{"compound": "Cs3F2H", "space_group": "Immm", "method": "DFT-LDA", "K0 [GPa]": 25}
{"compound": "FeTi2S2Se2", "space_group": "C2/m", "method": "MACE-MPA-0 (machine-learned potential)", "K0 [GPa]": 54}
{"compound": "HfO8Ta2W", "space_group": "P-1", "method": "PET-OMat-S (machine-learned potential)", "remark": "doubtful: it relaxed to a cell whose proportions differ from the given one's by over 8%", "K0 [GPa]": 206}
{"compound": "AgGeTi", "space_group": "P-62m", "method": "PET-OMat-S (machine-learned potential)", "K0 [GPa]": 110}
{"compound": "Mg4SnGeSi2N8", "space_group": "P1", "method": "DFT (PBEsol)", "K0 [GPa]": 157}
{"compound": "Ge4SSe3", "space_group": "Pm", "method": "rev-vdW-DF2", "K0 [GPa]": 30}
{"compound": "CHfNTi", "space_group": "P4/mmm", "method": "DFT (PBE)", "K0 [GPa]": 252}
{"compound": "Pt2GeSi", "space_group": "Pmn21", "method": "PET-OMAD-S (machine-learned potential)", "K0 [GPa]": 175}